| compound | space group | functional | total magnetic moment per atom [μB per atom] |
|---|---|---|---|
| Y$_5$Si$_2$Sb | I4/mcm, #140 | r²SCAN | 0.24 |
| Tl$_3$Y$_3$PaS$_8$ | R-3m, #166 | r²SCAN+rVV10 | 0.00 |
| SrGeVO5 | C2/c | r²SCAN+U | 0.00 |
| AgNiS$_2$ | R-3m, #166 | r²SCAN | 0.00 |
| Sc2Ti2GeSi | P4mm | r²SCAN | 0.00 |
| antiperovskite Co$_3$InN | - | r²SCAN | 0.66 |
| Co2TaS3 | P21/m | r²SCAN+rVV10 | 0.00 |
| Hg2In3TiCl6 | C2/m | r²SCAN+U+rVV10 | 0.08 |
| Ba$_2$SrCr$_2$O$_8$ | P1, #1 | r²SCAN+U | 0.15 |
| Sr$_2$YCu$_4$O$_8$ | Cmmm, #65 | r²SCAN | 0.00 |
| NaAgPuCl$_6$ | P-31c, #163 | r²SCAN+rVV10 | 0.44 |
| FeTiSbO6 | P42nm | r²SCAN+U | 0.00 |